Computed values

transition state in the aqueous oxidation of the Si-Si bond of Si(OH)-Si at a corner of a ten-atom cage cut from silicon and capped with H, as on a (111) face (a cluster model of silicon) by ClO⁻, 3 further explicit waters, etchant at 1 mol/L, one-step oxidation; at this point: 2 Si-O bonds form, Si-Si breaks and O-Cl breaks | ωB97M-V/SMD//B3LYP-D4 | Wiberg bond index of the Si–Si bond to the leaving group 0.92 | partial charge on the central Si from IAO population analysis 0.66 e | IAO atomic charge on the departing Si atom 0.17 e | forming-bond Si–O Wiberg index 0.20
diamond cubic silicon, Mn interstitial neighboring Au at a substitutional site, charge -1, spin 5/2, about C3v symmetry, nucleus: Si with 4 Si at 2.36 Å, 4.51 Å from the atom with the most spin, mean of 3 alike | HSE (remark: sensitive to the k-mesh) | net unpaired spin inside the atomic Voronoi polyhedron 0.006 electrons | s-projected spin magnetization within the atom's PAW sphere 0.001 electrons | p-orbital spin population in the atom's PAW sphere 0.001 electrons | N$_{d}$↑ − N$_{d}$↓ in the atom's PAW sphere 0.001 electrons